{"compound": "amorphous In-Ga-Zn oxide (In:Ga:Zn = 1:3:2)", "system": "O atom (bonded to 1 Ga and 3 Zn; to 1 Ga and 2 Zn without the defect; 2.89 Å from the defect) at an O vacancy (charge 0; the missing O was bonded to 1 In, 2 Ga and 1 Zn; nearest metals In at 1.6 Å, Ga at 2.0 Å, Zn at 2.1 Å, Ga at 2.2 Å and Zn at 3.6 Å)", "method": "r²SCAN", "remark": "not checked against measurements; a learned potential made the glass; with the core hole its sign may differ", "O 1s XPS binding energy shift (initial-state approximation) referenced to the mean of all O sites in the defect-free film [eV]": -0.05, "initial-state O 1s core-level shift (CLS) from the same atom's binding energy in the pristine structure [eV]": 0.23}
{"compound": "a-In–Ga–Zn–O with cation ratio In:Ga:Zn = 2:1:1", "system": "O vacancy holding one H (charge +1)", "method": "r²SCAN", "remark": "not checked against measurements; a learned potential made the glass; without the cell's charged background, about 0.2 eV higher per unit of positive charge; with the core hole its sign may differ; some sites include a lasting rearrangement of the glass", "mean of 24 per-site averages of the initial-state O 1s XPS binding energy shift for oxygen within 4 Å of the defect, with respect to the same atoms in its absence [eV]": 0.11, "ΔBE(O 1s) (initial state, with defect minus without for the same atoms, mean over O at r ≤ 4 Å from the defect, min over 24 sites) [eV]": -0.14, "ΔBE(O 1s) (initial state, with defect minus without for the same atoms, mean over O at r ≤ 4 Å from the defect, max over 24 sites) [eV]": 0.24}
{"compound": "amorphous In-Ga mixed oxide with a molar In-to-Ga ratio of 1:1", "system": "O atom (bonded to 3 In and 1 Ga; to 2 In and 1 Ga without the defect; 2.92 Å from the defect) at an O vacancy with one H 3.7 Å away (charge -1; as H on metal; the missing O was bonded to 1 In and 2 Ga; the metals nearest to the vacant site are In at 1.5 Å, In at 2.0 Å, In at 2.4 Å, In at 3.3 Å and Ga at 3.3 Å)", "method": "r²SCAN", "remark": "not checked against measurements; a learned potential made the glass; it may ionize in a larger cell; metals trap two of the electrons, and in HSE06 such forms are almost never as stable as charge +1; without the cell's charged background, about 0.2 eV higher per unit of positive charge; with the core hole its sign may differ", "O 1s XPS binding energy shift (initial-state approximation) referenced to the mean of all O sites in the defect-free film [eV]": -0.23, "initial-state O 1s core-level shift (CLS) from the same atom's binding energy in the pristine structure [eV]": 0.00}
{"compound": "a-In–Ga–Zn–O with cation ratio In:Ga:Zn = 3:1:2", "system": "O atom (bonded to 1 In, 1 Ga and 2 Zn; 3.31 Å from the defect) at an O vacancy holding two H (charge +2; as one H on metal and a hydroxyl; the missing O was bonded to 1 In and 2 Zn; nearest metals Zn at 1.9 Å, Zn at 2.0 Å, In at 2.1 Å, In at 3.3 Å and Ga at 3.4 Å)", "method": "r²SCAN", "remark": "not checked against measurements; a learned potential made the glass; without the cell's charged background, about 0.2 eV higher per unit of positive charge; with the core hole its sign may differ", "O 1s XPS binding energy shift (initial-state approximation) referenced to the mean of all O sites in the defect-free film [eV]": 0.58, "initial-state O 1s core-level shift (CLS) from the same atom's binding energy in the pristine structure [eV]": 0.14}
{"compound": "a-In–Ga–Zn–O with cation ratio In:Ga:Zn = 2:3:1", "system": "O atom (bonded to 1 In and 2 Ga; 3.61 Å from the defect) at an O vacancy holding one H (charge -1; as H on metal; the missing O was bonded to 2 In and 2 Ga; nearest metals Ga at 1.8 Å, In at 2.4 Å, Ga at 2.5 Å, In at 3.1 Å and In at 3.3 Å)", "method": "r²SCAN", "remark": "not checked against measurements; a learned potential made the glass; it may ionize in a larger cell; metals trap two of the electrons, and in HSE06 such forms are almost never as stable as charge +1; without the cell's charged background, about 0.2 eV higher per unit of positive charge; with the core hole its sign may differ", "O 1s XPS binding energy shift (initial-state approximation) referenced to the mean of all O sites in the defect-free film [eV]": -0.64, "initial-state O 1s core-level shift (CLS) from the same atom's binding energy in the pristine structure [eV]": -0.01}
{"compound": "a-In–Ga–Zn–O with cation ratio In:Ga:Zn = 3:2:1", "system": "O atom (bonded to 2 In, 1 Ga and 1 Zn; 3.27 Å from the defect) at an O vacancy holding two H (charge +2; as one H on metal and a hydroxyl; the missing O was bonded to 2 In and 2 Ga; nearest metals Ga at 1.7 Å, In at 2.3 Å, In at 2.4 Å, Ga at 2.6 Å and In at 3.5 Å)", "method": "r²SCAN", "remark": "not checked against measurements; a learned potential made the glass; without the cell's charged background, about 0.2 eV higher per unit of positive charge; with the core hole its sign may differ", "O 1s XPS binding energy shift (initial-state approximation) referenced to the mean of all O sites in the defect-free film [eV]": 0.56, "initial-state O 1s core-level shift (CLS) from the same atom's binding energy in the pristine structure [eV]": 0.09}
{"compound": "a-In–Ga–Zn–O with cation ratio In:Ga:Zn = 10:1:1", "system": "O atom (bonded to 3 In; 3.63 Å from the defect) at an O vacancy with one H 2.1 Å away (charge -1; as H on metal; the missing O was bonded to 3 In and 1 Zn; the metals nearest to the vacant site are In at 1.6 Å, In at 1.8 Å, Zn at 2.4 Å, In at 2.8 Å and In at 3.5 Å)", "method": "r²SCAN", "remark": "not checked against measurements; a learned potential made the glass; it may ionize in a larger cell; metals trap two of the electrons, and in HSE06 such forms are almost never as stable as charge +1; without the cell's charged background, about 0.2 eV higher per unit of positive charge; with the core hole its sign may differ", "O 1s XPS binding energy shift (initial-state approximation) referenced to the mean of all O sites in the defect-free film [eV]": -0.64, "initial-state O 1s core-level shift (CLS) from the same atom's binding energy in the pristine structure [eV]": 0.03}
{"compound": "amorphous Ga-Zn mixed oxide with a molar Ga-to-Zn ratio of 1:5", "system": "O atom (bonded to 4 Zn; 3.86 Å from the defect) at interstitial H (charge -1; as a hydroxyl; nearest metals Zn at 2.5 Å, Zn at 2.5 Å, Zn at 2.8 Å, Zn at 2.9 Å and Ga at 3.0 Å)", "method": "r²SCAN", "remark": "not checked against measurements; a learned potential made the glass; metals trap two of the electrons, and in HSE06 such forms are almost never as stable as charge +1; includes a lasting rearrangement of the glass; without the cell's charged background, about 0.2 eV higher per unit of positive charge; with the core hole its sign may differ", "O 1s XPS binding energy shift (initial-state approximation) referenced to the mean of all O sites in the defect-free film [eV]": 0.39, "initial-state O 1s core-level shift (CLS) from the same atom's binding energy in the pristine structure [eV]": 0.13}
{"compound": "glassy Ga2O3", "system": "O atom (bonded to 3 Ga; 2.86 Å from the defect) (the lower in shift of 2 such) at interstitial H (charge +1; as a hydroxyl; nearest metals Ga at 2.5 Å, Ga at 2.5 Å, Ga at 2.8 Å, Ga at 2.9 Å and Ga at 3.2 Å)", "method": "r²SCAN", "remark": "not checked against measurements; a learned potential made the glass; includes a lasting rearrangement of the glass; without the cell's charged background, about 0.2 eV higher per unit of positive charge; with the core hole its sign may differ", "O 1s XPS binding energy shift (initial-state approximation) referenced to the mean of all O sites in the defect-free film [eV]": 0.03, "initial-state O 1s core-level shift (CLS) from the same atom's binding energy in the pristine structure [eV]": 0.09}
{"compound": "a-In–Ga–Zn–O with cation ratio In:Ga:Zn = 1:1:4", "system": "O vacancy holding one H (charge +1)", "method": "r²SCAN", "remark": "not checked against measurements; a learned potential made the glass; without the cell's charged background, about 0.2 eV higher per unit of positive charge; with the core hole its sign may differ; some sites include a lasting rearrangement of the glass", "mean of 18 per-site averages of the initial-state O 1s XPS binding energy shift for oxygen within 4 Å of the defect, with respect to the same atoms in its absence [eV]": 0.12, "ΔBE(O 1s) (initial state, with defect minus without for the same atoms, mean over O at r ≤ 4 Å from the defect, min over 18 sites) [eV]": -0.30, "ΔBE(O 1s) (initial state, with defect minus without for the same atoms, mean over O at r ≤ 4 Å from the defect, max over 18 sites) [eV]": 0.34}
{"compound": "a-In–Ga–Zn–O with cation ratio In:Ga:Zn = 3:1:1", "system": "O atom (of a hydroxyl; neighbours Zn at 1.98 Å (which has 4 O), In at 2.10 Å (5 O); H at 0.973 Å; 0.97 Å from the defect) at interstitial H (charge +1; as a hydroxyl; nearest metals Zn at 2.4 Å, In at 2.6 Å, In at 2.7 Å, In at 2.8 Å and In at 3.4 Å)", "method": "r²SCAN", "remark": "not checked against measurements; a learned potential made the glass; without the cell's charged background, about 0.2 eV higher per unit of positive charge; with the core hole its sign may differ", "O 1s XPS binding energy shift (initial-state approximation) referenced to the mean of all O sites in the defect-free film [eV]": 0.75, "initial-state O 1s core-level shift (CLS) from the same atom's binding energy in the pristine structure [eV]": 1.45}
{"compound": "amorphous Ga-Zn mixed oxide with a molar Ga-to-Zn ratio of 1:1", "system": "O atom (bonded to 2 Ga and 1 Zn; 1.71 Å from the defect) at interstitial H (charge +1; as a hydroxyl; nearest metals Zn at 2.3 Å, Ga at 2.6 Å, Ga at 2.6 Å, Zn at 2.6 Å and Zn at 2.7 Å)", "method": "r²SCAN", "remark": "not checked against measurements; a learned potential made the glass; without the cell's charged background, about 0.2 eV higher per unit of positive charge; with the core hole its sign may differ", "O 1s XPS binding energy shift (initial-state approximation) referenced to the mean of all O sites in the defect-free film [eV]": 0.70, "initial-state O 1s core-level shift (CLS) from the same atom's binding energy in the pristine structure [eV]": 0.67}
{"compound": "amorphous In-Ga-Zn oxide (In:Ga:Zn = 5:1:6)", "system": "O atom (bonded to 3 In; 2.58 Å from the defect) at interstitial H (charge +1; as a hydroxyl; nearest metals Zn at 2.4 Å, Ga at 2.5 Å, In at 2.7 Å, In at 2.7 Å and In at 3.0 Å)", "method": "r²SCAN", "remark": "not checked against measurements; a learned potential made the glass; includes a lasting rearrangement of the glass; without the cell's charged background, about 0.2 eV higher per unit of positive charge; with the core hole its sign may differ", "O 1s XPS binding energy shift (initial-state approximation) referenced to the mean of all O sites in the defect-free film [eV]": -0.40, "initial-state O 1s core-level shift (CLS) from the same atom's binding energy in the pristine structure [eV]": 0.01}
{"compound": "amorphous In-Ga-Zn oxide (In:Ga:Zn = 1:4:1)", "system": "O atom (bonded to 2 Ga and 1 Zn; 3.08 Å from the defect) at interstitial H (charge +1; as a hydroxyl; nearest metals Ga at 2.3 Å, Ga at 2.6 Å, In at 2.7 Å, Zn at 3.0 Å and Ga at 3.2 Å)", "method": "r²SCAN", "remark": "not checked against measurements; a learned potential made the glass; without the cell's charged background, about 0.2 eV higher per unit of positive charge; with the core hole its sign may differ", "O 1s XPS binding energy shift (initial-state approximation) referenced to the mean of all O sites in the defect-free film [eV]": 0.59, "initial-state O 1s core-level shift (CLS) from the same atom's binding energy in the pristine structure [eV]": 0.23}
{"compound": "amorphous In-Zn mixed oxide with a molar In-to-Zn ratio of 1:2", "system": "O atom (neighbours Zn at 1.99 Å (which has 4 O), Zn at 2.07 Å (4 O), In at 2.10 Å (5 O), In at 2.11 Å (5 O)), melt-quench model no. 6, without defects", "method": "r²SCAN", "remark": "not checked against measurements; a learned potential made the glass", "O 1s XPS binding energy shift (initial-state approximation) referenced to the mean of all O sites in the defect-free film [eV]": 0.19}
{"compound": "amorphous In-Zn oxide (In:Zn = 1:5)", "system": "O atom (bonded to 4 Zn; 3.74 Å from the defect) at interstitial H (charge +1; as a hydroxyl; nearest metals Zn at 2.3 Å, Zn at 2.4 Å, Zn at 2.5 Å, Zn at 2.6 Å and Zn at 3.1 Å)", "method": "r²SCAN", "remark": "not checked against measurements; a learned potential made the glass; without the cell's charged background, about 0.2 eV higher per unit of positive charge; with the core hole its sign may differ", "O 1s XPS binding energy shift (initial-state approximation) referenced to the mean of all O sites in the defect-free film [eV]": 0.33, "initial-state O 1s core-level shift (CLS) from the same atom's binding energy in the pristine structure [eV]": 0.26}
{"compound": "a-In–Ga–Zn–O with cation ratio In:Ga:Zn = 1:3:6", "system": "O atom (bonded to 1 Ga and 3 Zn; 3.43 Å from the defect) at interstitial H (charge -1; as a hydroxyl; nearest metals Ga at 2.3 Å, Zn at 2.3 Å, Zn at 2.6 Å, Zn at 2.7 Å and Zn at 2.8 Å)", "method": "r²SCAN", "remark": "not checked against measurements; a learned potential made the glass; metals trap two of the electrons, and in HSE06 such forms are almost never as stable as charge +1; without the cell's charged background, about 0.2 eV higher per unit of positive charge; with the core hole its sign may differ", "O 1s XPS binding energy shift (initial-state approximation) referenced to the mean of all O sites in the defect-free film [eV]": 0.60, "initial-state O 1s core-level shift (CLS) from the same atom's binding energy in the pristine structure [eV]": -0.08}
{"compound": "amorphous Ga-Zn mixed oxide with a molar Ga-to-Zn ratio of 5:1", "system": "O atom (bonded to 3 Ga; 2.12 Å from the defect) at an O vacancy (charge +2; the missing O was bonded to 2 Ga and 2 Zn; nearest metals Ga at 2.2 Å, Ga at 2.4 Å, Zn at 2.5 Å, Zn at 2.8 Å and Ga at 3.4 Å)", "method": "r²SCAN", "remark": "not checked against measurements; a learned potential made the glass; without the cell's charged background, about 0.2 eV higher per unit of positive charge; with the core hole its sign may differ", "O 1s XPS binding energy shift (initial-state approximation) referenced to the mean of all O sites in the defect-free film [eV]": 0.55, "initial-state O 1s core-level shift (CLS) from the same atom's binding energy in the pristine structure [eV]": 1.00}
{"compound": "amorphous In-Ga oxide (In:Ga = 2:1)", "system": "O atom (bonded to 3 In and 1 Ga; 3.31 Å from the defect) at interstitial H (charge -1; as a hydroxyl; nearest metals In at 2.8 Å, In at 2.9 Å, Ga at 2.9 Å, In at 3.0 Å and In at 3.1 Å)", "method": "r²SCAN", "remark": "not checked against measurements; a learned potential made the glass; metals trap two of the electrons, and in HSE06 such forms are almost never as stable as charge +1; includes a lasting rearrangement of the glass; without the cell's charged background, about 0.2 eV higher per unit of positive charge; with the core hole its sign may differ", "O 1s XPS binding energy shift (initial-state approximation) referenced to the mean of all O sites in the defect-free film [eV]": 0.33, "initial-state O 1s core-level shift (CLS) from the same atom's binding energy in the pristine structure [eV]": -0.26}
{"compound": "a-In–Ga–Zn–O with cation ratio In:Ga:Zn = 1:2:1", "system": "O atom (bonded to 1 In and 2 Ga; 3.74 Å from the defect) at interstitial H (charge -1; as H on metal; nearest metals In at 1.7 Å, Ga at 1.8 Å, Ga at 2.5 Å, Zn at 3.1 Å and Ga at 3.4 Å)", "method": "r²SCAN", "remark": "not checked against measurements; a learned potential made the glass; usually not the lowest form at this charge; includes a lasting rearrangement of the glass; without the cell's charged background, about 0.2 eV higher per unit of positive charge; with the core hole its sign may differ", "O 1s XPS binding energy shift (initial-state approximation) referenced to the mean of all O sites in the defect-free film [eV]": -0.09, "initial-state O 1s core-level shift (CLS) from the same atom's binding energy in the pristine structure [eV]": 0.16}
{"compound": "a-In–Ga–Zn–O with cation ratio In:Ga:Zn = 2:1:3", "system": "O atom (of a hydroxyl; neighbours Zn at 2.05 Å (which has 4 O), In at 2.16 Å (5 O), In at 2.51 Å (6 O); H at 0.988 Å; 0.99 Å from the defect) at two interstitial H from a split H2 (charge 0; as one H on metal and a hydroxyl; the metals nearest to either H are Zn at 1.7 Å, Zn at 1.8 Å, Zn at 2.2 Å, In at 2.6 Å and In at 2.8 Å)", "method": "r²SCAN", "remark": "not checked against measurements; a learned potential made the glass; with the core hole its sign may differ", "O 1s XPS binding energy shift (initial-state approximation) referenced to the mean of all O sites in the defect-free film [eV]": 1.06, "initial-state O 1s core-level shift (CLS) from the same atom's binding energy in the pristine structure [eV]": 1.41}
{"compound": "a-In–Ga–Zn–O with cation ratio In:Ga:Zn = 4:1:1", "system": "O atom (bonded to 3 In; 3.98 Å from the defect) at interstitial H (charge -1; as a hydroxyl; nearest metals Zn at 2.4 Å, In at 2.5 Å, Zn at 2.7 Å, In at 2.8 Å and In at 3.0 Å)", "method": "r²SCAN", "remark": "not checked against measurements; a learned potential made the glass; it may ionize in a larger cell; metals trap two of the electrons, and in HSE06 such forms are almost never as stable as charge +1; without the cell's charged background, about 0.2 eV higher per unit of positive charge; with the core hole its sign may differ", "O 1s XPS binding energy shift (initial-state approximation) referenced to the mean of all O sites in the defect-free film [eV]": -0.20, "initial-state O 1s core-level shift (CLS) from the same atom's binding energy in the pristine structure [eV]": 0.06}
{"compound": "amorphous In2O3", "system": "O atom (of a hydroxyl; neighbours In at 2.15 Å (which has 6 O), In at 2.20 Å (6 O), In at 2.29 Å (6 O); H at 0.978 Å; 0.98 Å from the defect) at interstitial H (charge -1; as a hydroxyl; nearest metals In at 2.6 Å, In at 2.7 Å, In at 2.7 Å, In at 2.7 Å and In at 2.9 Å)", "method": "r²SCAN", "remark": "not checked against measurements; a learned potential made the glass; it may ionize in a larger cell; metals trap two of the electrons, and in HSE06 such forms are almost never as stable as charge +1; without the cell's charged background, about 0.2 eV higher per unit of positive charge; with the core hole its sign may differ", "O 1s XPS binding energy shift (initial-state approximation) referenced to the mean of all O sites in the defect-free film [eV]": 1.09, "initial-state O 1s core-level shift (CLS) from the same atom's binding energy in the pristine structure [eV]": 0.95}
{"compound": "amorphous In-Ga mixed oxide with a molar In-to-Ga ratio of 1:5", "system": "O atom (bonded to 1 In and 2 Ga; 3.96 Å from the defect) at an O vacancy with one H 2.8 Å away (charge -1; as H on metal; the missing O was bonded to 3 Ga; the metals nearest to the vacant site are Ga at 1.5 Å, Ga at 1.7 Å, Ga at 2.2 Å, Ga at 3.2 Å and Ga at 3.3 Å)", "method": "r²SCAN", "remark": "not checked against measurements; a learned potential made the glass; metals trap two of the electrons, and in HSE06 such forms are almost never as stable as charge +1; without the cell's charged background, about 0.2 eV higher per unit of positive charge; with the core hole its sign may differ", "O 1s XPS binding energy shift (initial-state approximation) referenced to the mean of all O sites in the defect-free film [eV]": -0.35, "initial-state O 1s core-level shift (CLS) from the same atom's binding energy in the pristine structure [eV]": -0.01}